First-principles data

We ran r2SCAN+rVV10 on KCrO2(11-20) [P6_3/mmc, #194] (film thickness 4.6 Å) (remark: not the ground state) and found that its valence band maximum below the vacuum level is 2.15 eV. We ran DFT-PBEsol on a Zn substitutional on Si in cubic perovskite SrSiO3 (substitution level 1/8) (remark: doubtful) and found that its total magnetic moment per cell is 0.196 μB and its largest local spin magnetic moment μ_spin is 0.010 μB. When the (010) surface of NbRu2NiAl2 [Amm2] (6.3 Å film) is calculated with DFT (r2SCAN), the avg. NN distance r_NN is 2.545 Å, the extent of the slab's atomic coordinates along the surface normal is 4.407 Å and the shortest interatomic distance is 2.458 Å. We ran TM on a Li substitutional on Zn in MgSc2Zn [Fm-3m, #225] (substitution level 1/8) and found that its mean density of states in a window of roughly ±0.4 eV centred on E_F is 0.959 states/eV per atom. When the (001) surface of RuP3 [P-1] (10.9 Å film) is calculated with hybrid DFT (HSE06) (remark: doubtful: it includes the strain energy of another functional's geometry), the E_surf is 2.02 J/m^2. We ran DFT (r2SCAN) on ScRh3(111) [Pm-3m, #221] (film thickness 6.7 Å) and found that its mean density of states in a window of roughly ±0.2 eV centred on E_F is 1.102 states/eV per atom. We ran TM on the (010) surface of RhZn2Ga [P21/m] (4.1 Å film) and found that its mean density of states in a window of roughly ±0.2 eV centred on E_F is 0.676 states/eV per atom. We ran hybrid DFT (HSE06) on CsNiI3(10-10) [P6_3/mmc, #194] (film thickness 6.8 Å) (remark: not the ground state) and found that its largest local spin magnetic moment μ_spin is 1.569 μB. When the (100) surface of ScNiAlN [P4/nmm] (5.0 Å film) is calculated with DFT (r2SCAN), the mean density of states in a window of roughly ±0.2 eV centred on E_F is 0.790 states/eV per atom. When BaSr3Zn2 [C2/m] is calculated with HSEsol, the calculated electronic band gap is 0.00 eV. When the neutral Y self-interstitial in BaYB12 [Fm-3m, #225] (56-atom supercell, referenced to the pure elements) is calculated with r2SCAN+D3(BJ), the defect formation enthalpy ΔH_f is 4.37 eV. When D019 Fe3Ge(10-11) (film thickness 12.0 Å) is calculated with DFT (r2SCAN), the magnetization M is 2.00 Bohr magnetons per atom. When the neutral Sr self-interstitial in Sr4Bi2Sb [I-42d, #122] (28-site supercell) is calculated with DFT (LDA), the mean density of states in a window of roughly ±0.4 eV centred on E_F is 0.547 states/eV per atom. We ran SevenNet-l3i5 (machine-learned potential) on a P substitutional on S in Cd4SSe3 [Pmm2, #25] (substitution level 1/4) and found that its ΔE_sub is 1.60 eV. We ran DFT (r2SCAN) on a neutral vacant S site (site 1 of 3) in Pb8S5Se3 [P-1, #2] (32-site supercell) and found that its mean outward NN displacement Δr around the defect is -0.050 Å and its max. displacement of host atoms is 0.063 Å. When PtI3 [C2/c] is calculated with HSE12s, the calculated largest energy gap near the Fermi level is 1.018 eV and the calculated gap between the highest occupied and lowest unoccupied levels is 1.018 eV. We ran SevenNet-l3i5 (machine-learned potential) on a neutral O vacancy (6-fold site) in CaZnO2 [Pnma] (32-atom cell, from the pure elements) and found that its defect formation enthalpy ΔH_f is 4.71 eV. We ran DFT (r2SCAN) on a neutral vacant Cu site in Mg2IrCuO6 [R3, #146] (40-atom supercell, referenced to the pure elements) (remark: doubtful) and found that its defect formation enthalpy ΔH_f is 3.09 eV. When BeHg3Te4 [I-42m, #121] is calculated with MACE-MPA-0 (machine-learned potential), the B_0 is 37 GPa. We ran DFT-PBEsol on SmCoGe(100) [Pnma, #62] (film thickness 10.9 Å) and found that its avg. NN distance r_NN is 2.471 Å, its extent of the slab's atomic coordinates along the surface normal is 10.04 Å and its shortest interatomic distance is 2.271 Å. We ran PET-OMat-S (machine-learned potential) on Sc2Cu2Zn3 [C2/m, #12] and found that its heat of formation is -0.30 eV per atom. We ran MACE-MPA-0 (machine-learned potential) on Mn2Fe3Co2 [C2/m] and found that its lowest zone-centre optic mode frequency (negative when imaginary) is 95.91 cm^-1. We ran optB88-vdW on WCo(11-20) [R-3m, #166] (film thickness 6.7 Å) (remark: doubtful: it includes the strain energy of another functional's geometry) and found that its E_surf is 2.88 J/m^2. We ran HSEsol on Mn substituting for Cr (site 2 of 2) in CrTiTaC3 [Cm] (1 in 4) (remark: doubtful: the cell isn't fully relaxed) and found that its mean density of states in a window of roughly ±0.4 eV centred on E_F is 0.129 states/eV per atom, its spin polarization near E_F is 4.86 %, its total magnetic moment per cell is 0.251 μB and its largest local spin magnetic moment μ_spin is 2.775 μB.